DFT results

| Compound | Symmetry | Case | Functional | Remark | Result |
|---|---|---|---|---|---|
| tetragonal ZrOS | P4/nmm | holes | HSE06 with spin–orbit coupling | - | Seebeck coefficient (1e+18 cm⁻³ doping, 600 K) 568 μV K⁻¹; Seebeck coefficient (1e+19 cm⁻³ doping, 600 K) 373 μV K⁻¹; Seebeck coefficient (1e+20 cm⁻³ doping, 600 K) 198 μV K⁻¹; Seebeck coefficient (1e+21 cm⁻³ doping, 600 K) 68 μV K⁻¹ |
| BiFeO4 | I4_1md | - | r2SCAN+U | - | ⟨ω_ph⟩ 338 cm-1; Debye temperature θ_D from the average phonon frequency 649 K; largest gap in the phonon spectrum 37 cm-1; energy of zero-point lattice vibrations 62.9 meV per atom; specific heat at constant volume at 298 K 0.356 J/(g K) |
| Sr2SiTe2Se2 | P21/m | - | r2SCAN+rVV10 | - | phonon contribution to the Helmholtz free energy (T = 50 K) 25 meV per atom; phonon contribution to the Helmholtz free energy (T = 100 K) 18 meV per atom; phonon contribution to the Helmholtz free energy (T = 200 K) -10 meV per atom; phonon contribution to the Helmholtz free energy (T = 298 K) -48 meV per atom; phonon contribution to the Helmholtz free energy (T = 600 K) -208 meV per atom; phonon contribution to the Helmholtz free energy (T = 1000 K) -480 meV per atom |
| barium zinc pyrovanadate (BaZnV2O7) | P2_1/c | conduction electrons | r2SCAN with spin–orbit coupling | The electrons are so heavy that they may hop rather than move in bands, which the calculation assumes | highest power factor normalised by the relaxation time at 300 K 10 ×10¹⁰ W/(m K² s); highest power factor normalised by the relaxation time at 600 K 11 ×10¹⁰ W/(m K² s); highest power factor normalised by the relaxation time at 900 K 9.6 ×10¹⁰ W/(m K² s) |
| O7WY3 | C222_1 | - | r2SCAN+U | has imaginary modes | min. phonon freq. (imag. as negative) -93 cm-1; high-frequency edge of the phonon DOS 836 cm-1 |
| GaInSe4Zn | I-4 | at T = 300 K | r2SCAN+rVV10 | - | κ_ph 6.3 W/m·K; κ_L (isotopically pure) 6.4 W/m·K; phonon thermal conductivity κ_ph in grains of size 100 nm 3.4 W/m·K; thermal diffusivity of the lattice 4.0 mm²/s; constant-volume volumetric heat capacity ρc_v 1.56 MJ/(m³ K); heat-capacity-weighted mean anharmonic linewidth relative to frequency (%) 0.80 |
| Na5NpO6 | C2/m | at T = 300 K | r2SCAN meta-GGA | - | upper cut-off frequency enclosing 50% of the integrated spectral thermal conductivity κ(ω) for 100 nm grains 85 cm-1; upper cut-off frequency enclosing 90% of the integrated spectral thermal conductivity κ(ω) for 100 nm grains 497 cm-1 |
| La2GeWO8 | I-4 | electrons | r2SCAN with spin–orbit coupling | - | Seebeck coefficient (1e+18 cm⁻³ doping, 900 K) -767 μV K⁻¹; Seebeck coefficient (1e+19 cm⁻³ doping, 900 K) -569 μV K⁻¹; Seebeck coefficient (1e+20 cm⁻³ doping, 900 K) -370 μV K⁻¹; Seebeck coefficient (1e+21 cm⁻³ doping, 900 K) -173 μV K⁻¹ |
| MgHgS2 | I-42d | - | r2SCAN meta-GGA | - | average LO phonon energy 26 meV |
| GeNa2O4Zn | Pc | at T = 600 K | r2SCAN meta-GGA | - | percentage ratio of third-order to harmonic forces under classical thermal sampling 27; percentage contribution of four-phonon processes to the scattering of heat-carrying phonons 16; percent of lattice heat conduction due to interband phonon tunneling 18 |
| CuF4Sr | Cmc2_1 | - | r2SCAN and HSE06 | - | ε_s 8.2 |
| MgVF4 | Cmmm | at 300 K | r2SCAN+U | - | percentage ratio of third-order to harmonic forces under classical thermal sampling 20; percentage contribution of four-phonon processes to the scattering of heat-carrying phonons 11; percent of lattice heat conduction due to interband phonon tunneling 2 |
| tetragonal ADA (ammonium dihydrogen arsenate) | - | - | r2SCAN meta-GGA | has imaginary modes; without LO-TO splitting | highest Γ-point phonon frequency 3286 cm-1 |
| La3Cr2N6 | I4/mmm | - | r2SCAN meta-GGA | has imaginary modes; without LO-TO splitting | highest Γ-point phonon frequency 639 cm-1 |
| AgCu2PS4 | I-42m | - | r2SCAN with spin–orbit coupling | - | intrinsic Seebeck coefficient at 900 K with DOS scattering -859 μV K⁻¹ |
| Ca3NP | Pm-3m | conduction electrons | r2SCAN with spin–orbit coupling | - | highest power factor normalised by the relaxation time at 300 K 5.7 ×10¹⁰ W/(m K² s); highest power factor normalised by the relaxation time at 600 K 15 ×10¹⁰ W/(m K² s); highest power factor normalised by the relaxation time at 900 K 28 ×10¹⁰ W/(m K² s) |
| wurtzite-derived Mg2N3Sb | - | - | r2SCAN meta-GGA | - | mean phonon frequency ⟨ω⟩ for Mg atoms 323 cm-1; mean phonon frequency ⟨ω⟩ for Sb atoms 208 cm-1; mean phonon frequency ⟨ω⟩ for N atoms 525 cm-1 |
| Ir2Nb5Ti | P-4m2 | - | r2SCAN meta-GGA | - | phonon energy ħω below which 50% of the resistivity ρ(77 K) arises 18 meV |
| W2Se3S | P-6m2 | electrons | r2SCAN with spin–orbit coupling | The undoped crystal's own electrons and holes change the coefficient by 10 μV/K or more up to 10¹⁸ per cm³ at 600 K and up to 10¹⁹ at 900 K, and the second set's often at heavier doping and lower temperature too. Those values hang on the gap, and on giving electrons and holes the same relaxation time. r2SCAN usually makes a gap too narrow. HSE06 gives these bands a gap of 0.77 eV | largest ratio of power factor to scattering time at 900 K with a thermopower of at least 100 μV/K in magnitude 12 ×10¹⁰ W/(m K² s) |
| CLYC (CLYC) | - | - | r2SCAN+rVV10 | - | phonon contribution to the Helmholtz free energy (T = 50 K) 24 meV per atom; phonon contribution to the Helmholtz free energy (T = 100 K) 18 meV per atom; phonon contribution to the Helmholtz free energy (T = 200 K) -8 meV per atom; phonon contribution to the Helmholtz free energy (T = 298 K) -45 meV per atom; phonon contribution to the Helmholtz free energy (T = 600 K) -201 meV per atom; phonon contribution to the Helmholtz free energy (T = 1000 K) -468 meV per atom |
| Zn3WN4 | Pmn21 | - | HSE06 hybrid DFT | - | high-frequency dielectric constant 5.86; optical index n 2.42; double refraction 0.088; sub-gap reflectivity R 0.172; electronic contribution to the polarizability 14.4 Å³ per formula unit |
| CuGaSSe | I2_12_12_1 | - | r2SCAN meta-GGA | - | highest longitudinal-optic (LO) polar mode frequency 354 cm-1 |
| β-SnS | Cmcm | Sn 3d5/2 core level | HSE06 hybrid DFT | - | core-level binding energy referenced to the VBM 483.13 eV |
| As2Ca2Mn | Cmc2_1 | - | r2SCAN and PBEsol+U | - | highest longitudinal-optic (LO) polar mode frequency 264 cm-1 |